Calculated properties

Compound & Space group & Case & Functional & Remark & Result \\
\hline
O-site N dopant in amorphous InGaZnO (In/Ga/Zn = 4/2/3) & - & EF = EC, with ½N2 and ½O2 as reference states & DD-PBE0 & a learned potential made the glass; not checked against measurements, and a related check on crystals missed; a single hole may be bound too weakly & SD of E_form over sites (charge state 0) 0.23 eV \\
Hacac adsorbed on Mo(321) & - & Hacac: acetylacetone (enol) & detailed balance with unit sticking on optB88-vdW//rev-vdW-DF2 & the same calculation in rev-vdW-DF2 missed its lab check on binding energies & log10(kd/s⁻¹) for desorption at 200 °C -11.8; log10(kd/s⁻¹) for desorption at 300 °C -6.5; log10(kd/s⁻¹) for desorption at 400 °C -2.8 \\
splitting of CH2NH2* into co-products CH2* and NH2* on the (10-11) face of ruthenium & - & - & harmonic transition-state theory on rev-vdW-DF2 & this method missed its lab check on barriers & log10(k1/s⁻¹), forward step, T = 200 °C 3.1; log10(k1/s⁻¹), forward step, T = 300 °C 5.0; log10(k1/s⁻¹), forward step, T = 400 °C 6.3; log10 kb (s⁻¹ per site, unit coverages) at 300 °C -2.4 \\
a-InGaZnO4 at a low density of 5.24 g/cm³ & - & H atom (neighbours In at 2.29 Å (which has 5 O); nearest O at 2.36 and 2.42 Å) with the most spin in its sphere at interstitial H (charge 0; as H on metal; nearest metals In at 2.3 Å, Ga at 3.1 Å, In at 3.1 Å, Zn at 3.2 Å and In at 3.2 Å) & LAK on r2SCAN geometries & a learned potential made the glass; this form is never the stable one in HSE06 & one-third of the trace of the ¹H hyperfine tensor 1220 MHz; smallest-magnitude principal value of the ¹H hyperfine tensor 1216 MHz; intermediate-magnitude principal value of the ¹H hyperfine tensor 1220 MHz; ¹H A-tensor principal value (largest by absolute value) 1224 MHz \\
zinc-blende BP & F-43m & interstitial Cr, neutral, 1e20 defects/cm³ & r2SCAN + T-matrix and Boltzmann transport & this method missed its lab check & average rate of phonon scattering by defects at 1.5 THz from bond-stiffness changes alone 0.030 ns⁻¹; average rate of phonon scattering by defects at 2 THz from bond-stiffness changes alone 0.099 ns⁻¹; average rate of phonon scattering by defects at 3 THz from bond-stiffness changes alone 0.58 ns⁻¹; average rate of phonon scattering by defects at 4 THz from bond-stiffness changes alone 2.3 ns⁻¹; average rate of phonon scattering by defects at 6 THz from bond-stiffness changes alone 50 ns⁻¹; average rate of phonon scattering by defects at 8 THz from bond-stiffness changes alone 180 ns⁻¹ \\
hydroxylated m-HfO2(-111) with 2.3 terminal and 2.3 bridging OH groups per nm² & - & band of the skeletal bend at Mo bonded to five C and O (mixed with the skeletal bend at C bonded to Mo and O; skeletal bend at O bonded to C and Hf; the 2nd highest in wavenumber of 3 such; 2 modes per cell) at the reacting site after the step Mo(CO)6 → Mo(CO)5* + CO, A_cell = 1.3 nm² & r2SCAN+rVV10 & such values missed their lab check in r2SCAN+rVV10; the product may have lower forms & ω_harm (lowest mode of the band) 609 1/cm; highest harmonic normal-mode frequency within the band 617 1/cm \\
gas-phase fragmentation of the MoF3Cl2⁻ anion to F⁻ and neutral MoF2Cl2 & - & - & ωB97M-V//ωB97X-D3(BJ) & not checked against measurements & dissociation energy (T = 0 K) 4.05 eV \\
loss of one I atom from adsorbed SiBrI2 to the surface, forming SiBrI* and I*, on Si-terminated NbSi2(10-12) & - & - & optB88-vdW//rev-vdW-DF2 & not checked against measurements & surface reaction energy ΔE, each adsorbate in its own cell -0.45 eV \\
amorphous oxide with a metal composition of In:Ga:Zn = 4:1:1 & - & O atom (neighbours In at 2.19 Å (which has 6 O), In at 2.25 Å (6 O), In at 2.32 Å (5 O), In at 2.35 Å (5 O); 2.6 Å from the defect) at an O vacancy (charge +1; the missing O was bonded to 3 In; nearest metals In at 1.8 Å, In at 2.3 Å, In at 2.7 Å, In at 3.8 Å and In at 3.9 Å) & HSE06 on r2SCAN geometries & a learned potential made the glass; it may ionize in a larger cell; this form is never the stable one in HSE06 & s-like net spin within the atom's PAW radius 0.012 electrons; α minus β p-electron population in the atom's PAW sphere 0.062 electrons \\
the gas-phase dissociative electron attachment e⁻ + GaBr3 → GaBr2 + Br⁻ & - & - & PBE0-D3(BJ)//ωB97X-D3(BJ) & not checked against measurements & thermodynamic threshold energy at 0 K 0.18 eV \\
carbon-depositing step CCHCHCHCC* → CCHCHCHC* + C* on the (111) face of rhodium & - & - & RPBE//rev-vdW-DF2 & - & barrier height from the adsorbed reactant to the transition state 0.98 eV \\
H⁻ production by DEA to gas-phase TiH2Cl with TiHCl as the neutral fragment & - & - & ωB97M-V//ωB97X-D3(BJ) & not checked against measurements & thermodynamic threshold energy at 0 K 1.73 eV \\